First-principles data

Compound & Space group & Functional & Density [g/cm3] & E$_{hull}$ (compound itself excluded from the hull) [meV per atom] & E$_{coh}$ [eV/atom] \\
\hline
TaGaBa$_{2}$O$_{6}$ & Fm-3m & r²SCAN & 7.88 & -13 & 6.20 \\